Calculated properties

1. BiInSb2Te6 [Imm2], +3.6% shear strain between [001] and [010]: PET-OMat-S (machine-learned potential) strain energy per atom -0.047 meV atom⁻¹, shear stress 0.051 GPa
2. SnTaS2Se2 [P-3m1]: LDA density of states within about 0.2 eV of the Fermi energy 0.396 states/eV per atom
3. V5Pt [C2/m]: r2SCAN calculated electronic band gap 0.0 eV
4. zinc-blende CdTe [F-43m]: LDA effective mass of electrons 0.05 m_e [measured: electron mass = 0.096 m_e (zincblende, 298 K)]